Simulation summary

| Formula | Space group | Functional | Remark | Formation energy per atom [eV per atom] | lab value |
|---|---|---|---|---|---|
| C22H15F2O6P | P1 | r2SCAN+D3(BJ) | - | -0.40 | - |
| Hf4 Pt1 Se6 Te4 | P3m1 | DFT-LDA | doubtful: it includes the strain energy of another functional's geometry | -0.96 | - |
| ordered Mg0.125Zn0.875S | I-42m | DFT (PBEsol) | - | -0.88 | - |
| Cr1 Ru1 V6 | P4/mmm | MS-PBEl | doubtful: it includes the strain energy of another functional's geometry | -0.18 | - |
| Cu2 La3 Zn4 | C2/m | rev-vdW-DF2 | doubtful: it includes the strain energy of another functional's geometry | -0.32 | - |
| Cu4IrNiAl6 | P4mm | r2SCAN+rVV10 | - | -0.42 | - |
| Pd2 Y1 Zn1 | R-3m | LAK | doubtful: it includes the strain energy of another functional's geometry | -0.67 | - |
| Cu2 In1 | I4/mmm | MACE-MPA-0 (machine-learned potential) | - | 0.04 | Cu2 In1 (η, P63/mmc): formation enthalpy = -24 kJ/mol |